r²SCAN run on LiSCN (Pnma), (100) surface finished: surface energy = 0.14 J/m2